Formula; Functional; Remark; Migration barrier of the Mo interstitial or interstitialcy (along [11-2-2]) [eV]
Mo diffusion along the (11-23)[1-100] symmetric tilt grain boundary in hcp Ru; RPBE; "the same calculation in r2SCAN missed its lab check; may depend on the cell's width"; 1.38